{"compound": "BaTa₂O₆", "space_group": "#162", "method": "HSE06", "calculated band gap [eV]": 6.0, "experiment": "BaTa2O6 (orthorhombic): band gap 4.1 eV"}
{"compound": "Cs2Cu2SnSe4", "space_group": "C222", "method": "HSE06", "calculated band gap [eV]": 1.9}
{"compound": "BaSrS₂", "space_group": "#123", "method": "r2SCANh", "calculated band gap [eV]": 3.3}
{"compound": "Li₃B₂I", "space_group": "#194", "method": "HSE06", "calculated band gap [eV]": 0.0}
{"compound": "Li₅CuN₂", "space_group": "#71", "method": "HSE06", "calculated band gap [eV]": 1.2}
{"compound": "K₂AgInBi₂", "space_group": "#72", "method": "r2SCAN", "calculated band gap [eV]": 0.0}
{"compound": "PbLuAgF₆", "space_group": "#174", "method": "HSE06", "calculated band gap [eV]": 5.5}
{"compound": "LiNiRhAs", "space_group": "#129", "method": "r2SCAN", "calculated band gap [eV]": 0.0}